crystal & space group & method & Debye temperature from elastic constants [K] \\
\hline
NiSrSO6 & P312 & PBEsol & 555.4 \\
InAu2Pd & P4/mmm & PBEsol & 186.3 \\
Ga5BP6 & Pmm2 & GFN1-xTB (tight binding) & 400.7 \\
GaAuNiSr & R3m & PBEsol & 222.6 \\
RbAgSeTe2 & C2/c & PBEsol & 123.1 \\
MgCd2STe2 & I-4m2 & PBEsol & 178.7 \\
AlAuTi & Immm & MACE-MPA-0 (machine-learned potential) & 298.9 \\
CuRu4Ta3 & Pmmm & PBEsol & 346.2 \\
Sc2MgO4 & Imma & HSE06 & 641.3 \\
AgRb4CsO2Te & P4/mmm & MACE-MPA-0 (machine-learned potential) & 151.5 \\
Ga3Ti4Si5 & Cm & PBEsol & 585.2 \\
AlNiRuNb & P4mm & PBEsol & 391.3 \\
CuCaTeF & P4/nmm & PBEsol & 220.0 \\
Sn2TiC3 & P6_3mc & PBEsol & 452.8 \\
Zn2MgS2Se & I-4m2 & SOGGA & 307.6 \\
Ca4N2ClI & R-3m & PBEsol & 398.4 \\
SnGe3Si6 & Imm2 & GFN1-xTB (tight binding) & 368.9 \\
Cu2BaSi & R-3m & PBEsol & 274.7 \\
InAu2Hf & P4/mmm & HSE06 & 114.5 \\
Sn2Ni5MnN2 & I4/mmm & SevenNet-l3i5 (machine-learned potential) & 284.8 \\
AlIn2As2Sb & Imm2 & PET-OMat-S (machine-learned potential) & 245.5 \\
LaMgNO & Pmc2_1 & PBEsol & 308.3 \\
NbWTa2C4 & Cmmm & PBEsol & 621.2 \\
RuTa3CN3 & Pm & PBEsol & 546.5 \\
BeKP & P6_3/mmc & PBEsol & 497.4 \\
YCoH6 & R-3m & PBEsol & 614.8 \\
InCu2LaO4 & P-3m1 & PBEsol & 267.7 \\
K4NiSb2S8 & P-1 & PBEsol & 160.1 \\
AuAgZr10 & C2/m & r2SCAN & 232.9 \\
Sc2CdS4 & P-42m & HSE06 & 226.6 \\
GaInBAs3 & Cm & PET-MAD-S 1.6 (machine-learned potential) & 347.7 \\
AlCuBa2 & R3m & PBEsol & 110.1 \\